Computed values

## amorphous gallium-silicon-selenium (12 at.% Ga, 11 at.% Si and 77 at.% Se)
r2SCAN+D3 results
remark: a learned potential made the glass
formation energy per atom: -0.264 eV/atom

## amorphous germanium-antimony-tellurium-selenium (36 at.% Ge, 5 at.% Sb, 40.7 at.% Te and 18.3 at.% Se)
r2SCAN+D3 results
remark: a learned potential made the glass
formation energy per atom: -0.026 eV/atom

## amorphous Ge17S43.2Se39.8
r2SCAN+D3 results
remark: a learned potential made the glass
formation energy per atom: -0.082 eV/atom

## amorphous Si15.4Al13.8Y11.4O41N18.4
r²SCAN results
remark: a learned potential made the glass
formation energy per atom: -2.625 eV/atom

## amorphous Si60Ta34Al6 oxynitride with 10% N
r²SCAN results
remark: a learned potential made the glass
formation energy per atom: -2.692 eV/atom

## amorphous Si28.2Y5.8Al4.6O39.9N21.5
r²SCAN results
remark: a learned potential made the glass
formation energy per atom: -2.345 eV/atom

## amorphous Si71Sc16Mg13 oxide
r²SCAN results
remark: a learned potential made the glass
formation energy per atom: -3.012 eV/atom

## amorphous arsenic-antimony-tellurium (31 at.% As, 14 at.% Sb and 55 at.% Te)
r2SCAN+D3 results
remark: a learned potential made the glass
formation energy per atom: 0.075 eV/atom

## amorphous Si21.1Mg11.6Y8.7O42.2N16.4
r²SCAN results
remark: a learned potential made the glass
formation energy per atom: -2.563 eV/atom

## amorphous Sb18Ge17Te65
r2SCAN+D3 results
remark: a learned potential made the glass
formation energy per atom: 0.015 eV/atom

## amorphous germanium-tellurium (38 at.% Ge and 62 at.% Te)
r2SCAN+D3 results
remark: a learned potential made the glass
formation energy per atom: 0.049 eV/atom

## amorphous Si91Al9 oxide
r²SCAN results
remark: a learned potential made the glass
formation energy per atom: -2.932 eV/atom

## amorphous Si29.6Ta6.5O40.9N23
r²SCAN results
remark: a learned potential made the glass
formation energy per atom: -2.111 eV/atom

## amorphous Si18.1Ta14.8O55N12.1
r²SCAN results
remark: a learned potential made the glass
formation energy per atom: -2.512 eV/atom

## amorphous Si28Ta5.7O58.3N8
r²SCAN results
remark: a learned potential made the glass
formation energy per atom: -2.618 eV/atom

## amorphous Y17.3Si14.3Mg6.9O61.5
r²SCAN results
remark: a learned potential made the glass
formation energy per atom: -3.349 eV/atom